At the LAK on r2SCAN geometries level, an O atom (bonded to 1 In and 2 Ga at 1.84 to 2.19 Å) in indium gallium oxide (amorphous, 1 In per 1 Ga) (quenched structure 8, no defects) (remark: such values missed their lab check; a learned potential made the glass) shows a quadrupole coupling C_Q of ¹⁷O of 3.22 MHz. According to PBEsol on r2SCAN geometries, Sn on Al's site in Ru2Al3 in I4/mmm (the lowest of the inequivalent sites) (remark: not checked against measurements) has a solution energy (against bulk Sn and bulk Al) of 1.05 eV. According to HSE06-D3(BJ)//r2SCAN+rVV10, the reaction H* + H* → H2(g) (recombinative desorption) at two top atoms that face each other across a trough (Ga-H and P-H) on (110) surface of GaP, otherwise clean (lateral cell size 1.25 nm²) (remark: not checked against measurements; a state may be no true minimum) has a reaction energy (to the adsorbed products, before desorption) of 0.02 eV and a desorption energy of the gaseous product of 0.12 eV. At the r2SCAN+rVV10 level, a surface O atom (bonded to H and Zr, and to Sn of the adsorbate; accepting an H bond from O; 0.4 Å above the adsorbate-free surface's top heavy atom) beside intact adsorbed Sn(NMe2)4 on hydroxylated monoclinic ZrO2(-111) surface (4.5 bridging OH/nm²) (adsorbate coverage of 0.75 per nm²) (remark: a bond of the surface opens) shows a bond length O-H of 0.96 Å, a bond length O-Zr of 2.17 Å, a bond length O-Sn (to the adsorbate) of 2.27 Å and a hydrogen-bond length from H to its acceptor (accepted from O) of 2.24 Å. At the r2SCAN+rVV10 level, Pt_4/ML-MoTe2 (ML = monolayer) (most stable isomer lying flat on the surface) shows a shortest Pt-Pt distance within the cluster of 2.62 Å, a shortest distance to a surface Te atom of 2.54 Å, a net Bader charge on the cluster of -1.27 e, a net Hirshfeld spin moment on the cluster of 0.0 μB and an adhesion energy against the free cluster frozen in this shape (positive if bound) of 5.90 eV. According to r2SCAN ΔSCF on r2SCAN+rVV10 geometries, a C atom (bonded to 3 H and C; 2.7 Å above the adsorbate-free surface's top heavy atom) of intact adsorbed AlEt3 on clean GaAs(110) (adsorbate coverage of 0.74 per nm²) (remark: not checked against measurements; partly dissociated, with a bond stretched by over 18%) has a core-level C 1s binding-energy shift (relative to C bonded to 3 H and C in gaseous AlEt3) of -0.38 eV, an initial-state part of the C 1s shift (relative to C bonded to 3 H and C in gaseous AlEt3) of 1.23 eV and a final-state (screening) part of the C 1s shift (relative to C bonded to 3 H and C in gaseous AlEt3) of -1.61 eV. At the PBEsol on HSE06 geometries level, the Sn_In-N_O associate in bixbyite In2O3 in Ia-3 (charge +1, spin 1/2, on the In site with 6 O at a mean 2.18 Å, about C1 symmetry, nucleus: In with 5 O at 2.09 to 2.24 Å and 1 N at 2.51 Å, 2.51 Å from the atom with the most spin) shows a quadrupole coupling eQVzz/h of ¹¹⁵In of -143 MHz and a net spin on the atom (in its Voronoi cell) of 0.014 electrons. According to HSE06 at r2SCAN's lattice, Be on Ga's site next to interstitial H in zinc-blende GaSb in F-43m (charge 0, C3v symmetry, local vibrational mode: the highest of 4, mainly a stretch of Sb-H) (remark: rough, as the stretch pulls hard on its neighbours) has a harmonic wavenumber (64-site cell, one k-point) of 1780 cm-1. At the LAK on r2SCAN geometries level, a Ga atom (bonded to 4 O at 1.81 to 1.89 Å) (the higher in coupling of 2 such) in amorphous In-Ga-Zn oxide (In:Ga:Zn = 1:4:1) (defect-free, quenched sample 8) (remark: such values missed their lab check; a learned potential made the glass) shows a quadrupole coupling C_Q of ⁷¹Ga of -16.7 MHz. According to harmonic transition-state theory on r2SCAN+rVV10//rev-vdW-DF2, BH3* decomposition to BH2* and H* on the (111) face of iridium carrying 1.9 acetylacetonate groups per square nanometer (1.61 nm² cell, acac: acetylacetonate) (remark: the same calculation in rev-vdW-DF2 missed its lab check on clean surfaces' barriers; the saddle is mainly another motion than the bond's breaking; further bonds break past the saddle) has a log10 of the forward rate constant in s⁻¹ (200 °C) of 12.2, a log10 of the forward rate constant in s⁻¹ (300 °C) of 12.3, a log10 of the forward rate constant in s⁻¹ (400 °C) of 12.4 and a log10 of the backward rate constant in s⁻¹ (300 °C, per site at unit coverages) of 11.8. According to rev-vdW-DF2, the band of the rock of CH3 bonded to Ru and Si (the 2nd highest in wavenumber of 3 such; one mode per cell) at the reacting site after the step SiHMe3 → SiMe3* + H* on bare Ru(0001) surface (A_cell = 1.0 nm²) (remark: such values missed their lab check in r2SCAN+rVV10; the product may have lower forms) has a harmonic wavenumber of 752 cm-1. According to HSE06, an N vacancy near the interface of amorphous Al2O3 on amorphous Si3N4 (5.2 Å into the amorphous Si3N4 from interface 2, at a site bonded to 3 Si) (remark: one site in one model; not converged with the cell's size; this method missed its lab check; includes rebonding) has a mass-weighted displacement ΔQ between the charge states (-1/-3) of 7.3 amu^½ Å.